Computed values

AlTi (space group No. 123), CuAu-type (L1₀), relaxed shear in the (111)[11̄0] slip system / r2SCAN meta-GGA (remark: run without spin, though a magnetic state lies lower at the highest stress) / shortest Ti-Al distance (among the unstrained crystal's neighbours, at the highest stress) 2.74 Å / longest Ti-Al distance (among the unstrained crystal's neighbours, at the highest stress) 3.13 Å / shortest Ti-Ti distance (among the unstrained crystal's neighbours, at the highest stress) 2.75 Å / longest Ti-Ti distance (among the unstrained crystal's neighbours, at the highest stress) 2.81 Å / shortest Al-Al distance (among the unstrained crystal's neighbours, at the highest stress) 2.75 Å / longest Al-Al distance (among the unstrained crystal's neighbours, at the highest stress) 2.81 Å